According to r²SCAN, intrinsic part, bands filled at 300 K, BaSn3 intermetallic in P6_3/mmc has a σ_SH (r2SCAN, spin ∥ spin current) of 195 ħ/e S/cm and a r2SCAN SHC of 13 ħ/e S/cm.
At the r²SCAN, intrinsic part, bands filled at 300 K level, SrNb4O6 (strontium niobium oxide) in P4/mmm shows a σ_SH (r2SCAN, spin ∥ spin current) of 1 ħ/e S/cm and a r2SCAN SHC of -29 ħ/e S/cm.
At the r²SCAN, intrinsic part, bands filled at 300 K level, Li2ThPt2 in R-3m shows a σ_SH (r2SCAN, spin ∥ spin current) of 308 ħ/e S/cm and a r2SCAN SHC of 645 ħ/e S/cm.
At the r²SCAN, intrinsic part, bands filled at 300 K level, HfAs (hafnium arsenide) in P6_3/mmc shows a σ_SH (r2SCAN, spin ∥ spin current) of 89 ħ/e S/cm and a r2SCAN SHC of -328 ħ/e S/cm.
According to r²SCAN, intrinsic part, bands filled at 300 K, ZrSnTe (zirconium tin telluride) in P4/nmm has a σ_SH (r2SCAN, spin ∥ spin current) of 134 ħ/e S/cm and a r2SCAN SHC of -77 ħ/e S/cm.
According to r²SCAN, intrinsic part, bands filled at 300 K, BiNiSe (bismuth nickel selenide) in P2_13 (remark: without its moments) has a σ_SH (r2SCAN, spin ∥ spin current) of 77 ħ/e S/cm and a r2SCAN SHC of 472 ħ/e S/cm.
At the r²SCAN, intrinsic part, bands filled at 300 K level, PdSbTe in P2_13 shows a σ_SH (r2SCAN, spin ∥ spin current) of 152 ħ/e S/cm and a r2SCAN SHC of 465 ħ/e S/cm.
At the r²SCAN, intrinsic part, bands filled at 300 K level, YRu2Ge2 (yttrium ruthenium germanide) in I4/mmm shows a σ_SH (r2SCAN, spin ∥ spin current) of 31 ħ/e S/cm and a r2SCAN SHC of 114 ħ/e S/cm.
According to r²SCAN, intrinsic part, bands filled at 300 K, Ba3Nb4O12 (barium niobium oxide) in Im-3m has a σ_SH (r2SCAN, spin ∥ spin current) of 0 ħ/e S/cm and a r2SCAN SHC of -38 ħ/e S/cm.
According to r²SCAN, intrinsic part, bands filled at 300 K, In4GeSb2Te in I-42m has a σ_SH (r2SCAN, spin ∥ spin current) of 4 ħ/e S/cm and a r2SCAN SHC of 5 ħ/e S/cm.
According to r²SCAN, intrinsic part, bands filled at 300 K, LuPdSn intermetallic in P-62m has a σ_SH (r2SCAN, spin ∥ spin current) of 168 ħ/e S/cm and a r2SCAN SHC of 119 ħ/e S/cm.
At the r²SCAN, intrinsic part, bands filled at 300 K level, Pd7Au4Cd intermetallic in P-1 shows a σ_SH (r2SCAN, spin ∥ spin current) of 119 ħ/e S/cm and a r2SCAN SHC of 578 ħ/e S/cm.
At the r²SCAN, intrinsic part, bands filled at 300 K level, GaBi2Te (gallium bismuth telluride) in P4/mmm shows a σ_SH (r2SCAN, spin ∥ spin current) of 132 ħ/e S/cm and a r2SCAN SHC of 11 ħ/e S/cm.
According to r²SCAN, intrinsic part, bands filled at 300 K, Nb5Ga3 intermetallic in I4/mcm has a σ_SH (r2SCAN, spin ∥ spin current) of 58 ħ/e S/cm and a r2SCAN SHC of -352 ħ/e S/cm.
According to r²SCAN, intrinsic part, bands filled at 300 K, Zr4AuIn3 intermetallic in P4/mmm has a σ_SH (r2SCAN, spin ∥ spin current) of 18 ħ/e S/cm and a r2SCAN SHC of -246 ħ/e S/cm.
According to r²SCAN, intrinsic part, bands filled at 300 K, SSb4Sc5 in I4/mmm has a σ_SH (r2SCAN, spin ∥ spin current) of 21 ħ/e S/cm and a r2SCAN SHC of -36 ħ/e S/cm.
According to r²SCAN, intrinsic part, bands filled at 300 K, NbO (niobium oxide) in Pm-3m has a σ_SH (r2SCAN, spin ∥ spin current) of 0 ħ/e S/cm and a r2SCAN SHC of -40 ħ/e S/cm.
At the r²SCAN, intrinsic part, bands filled at 300 K level, Pt5B2 (platinum boride) in C2/c shows a σ_SH (r2SCAN, spin ∥ spin current) of 88 ħ/e S/cm and a r2SCAN SHC of 450 ħ/e S/cm.
According to r²SCAN, intrinsic part, bands filled at 300 K, YBi12O20 (yttrium bismuth oxide) in I23 has a σ_SH (r2SCAN, spin ∥ spin current) of 15 ħ/e S/cm and a r2SCAN SHC of 83 ħ/e S/cm.
According to r²SCAN, intrinsic part, bands filled at 300 K, Cu2SSiTe2 in Imm2 has a σ_SH (r2SCAN, spin ∥ spin current) of 73 ħ/e S/cm and a r2SCAN SHC of -53 ħ/e S/cm.
At the r²SCAN, intrinsic part, bands filled at 300 K level, LuIr2 in Fd-3m shows a σ_SH (r2SCAN, spin ∥ spin current) of 0 ħ/e S/cm and a r2SCAN SHC of -248 ħ/e S/cm.
According to r²SCAN, intrinsic part, bands filled at 300 K, Ba2Bi intermetallic in I4/mmm has a σ_SH (r2SCAN, spin ∥ spin current) of 61 ħ/e S/cm and a r2SCAN SHC of -10 ħ/e S/cm.
According to r²SCAN, intrinsic part, bands filled at 300 K, NiPtSi2 in P21/m has a σ_SH (r2SCAN, spin ∥ spin current) of 96 ħ/e S/cm and a r2SCAN SHC of 118 ħ/e S/cm.
According to r²SCAN, intrinsic part, bands filled at 300 K, HfNb2Mo in Immm has a σ_SH (r2SCAN, spin ∥ spin current) of 94 ħ/e S/cm and a r2SCAN SHC of -264 ħ/e S/cm.